Simulation summary

third transition state in the aqueous cleavage of the Zr-O bond of Zr(OSiH3)2(OH)-OSiH3 (a cluster model of a silicate of Zr) by F⁻, 3 further explicit waters, etchant at 1 mol/L, a path on which the metal first binds the new group; at this point: Zr-O breaks by B3LYP-D4/C-PCM → r(Zr–O_leaving) 3.375 Å, magnitude of the imaginary frequency ν‡ 64 1/cm